Computed values

BaCaMgAl in #216 was studied in DFT-r2SCAN, where its Ba 5d projected DOS at the Fermi level (states/eV per Ba atom) equals 0.76, its Ca 3d projected DOS at the Fermi level (states/eV per Ca atom) equals 0.56 and its Al 3p projected DOS at the Fermi level (states/eV per Al atom) equals 1.23. Within r2SCAN shifted to the HSE06 gap, Mg2ScNpN4 in #10 is found to have a refractive index in the long-wavelength limit of 2.67, a high-frequency dielectric constant ε∞ of 7.14, a refractive index n (λ = 589 nm) of 3.03, a static electronic birefringence of 0.437, an optical birefringence at 589 nm of 0.926 and a photon energy at which the direct absorption coefficient reaches 1 μm⁻¹ of 2.36 eV. CrMnCoGa in #44 was studied in DFT-r2SCAN, where its largest sphere-integrated spin magnetisation equals 3.37 Bohr magnetons. C12H13N3O4S in #2 was studied in DFT-HSE06, where its computed bandgap equals 2.07 eV. Within DFT-r2SCAN, V2WFe in #123 is found to have a R at λ = 450 nm of 57 %, a R at λ = 550 nm of 60 %, a R at λ = 633 nm of 61 % and a R at λ = 650 nm of 61 %. Within DFT-r2SCAN, CaTiO3 in #74 is found to have an average electron effective mass of 0.83 m0. Within r2SCAN+rVV10, chalcopyrite ZnSnAs2 in I-42d is found to have a rigidity modulus of 35.6 GPa, an E-modulus of 90.3 GPa, a Poisson's ratio (μ) of 0.27, a mass density of 5.55 g/cm³, a bulk modulus under hydrostatic loading of 64.8 GPa and an A^U of 0.61. In the lab, it shows a Young's modulus of 98 GPa and a density of 5.53 g/cm³ (chalcopyrite, pycnometric). ScZr3Zn8 in P3m1 was studied in DFT-r2SCAN, where its logarithmic volume derivative of the magnetic moment equals 0.48 and its bulk modulus under hydrostatic loading equals 106 GPa.